Calculated properties

compound; system; theory; remark; result
amorphous In-Zn oxide (In:Zn = 1:2); "O atom (neighbours Zn at 2.04 Å (which has 4 O), Zn at 2.08 Å (4 O), In at 2.19 Å (4 O), In at 2.20 Å (6 O); 2.49 Å from the defect) at an O vacancy (charge +2; the missing O was bonded to 4 In; nearest metals In at 2.4 Å, In at 2.4 Å, In at 2.5 Å, In at 2.7 Å and Zn at 3.0 Å)"; r²SCAN ΔSCF; "not checked against measurements; a learned potential made the glass; the structure isn't a minimum in HSE06; without the cell's charged background, about 0.2 eV higher per unit of positive charge"; XPS chemical shift ΔE_b of the O 1s level relative to its mean in the defect-free film 0.24 eV
first intermediate in the aqueous cleavage of the Si-Si bond of SiH(OSiH3)2-SiH3 (a cluster model of silicon's native oxide) by OH⁻; "3 further explicit waters, etchant at 1 mol/L, associative path; at this point: adduct"; B3LYP-D4/C-PCM; -; Si(central)–Si(leaving) bond length 2.351 angstrom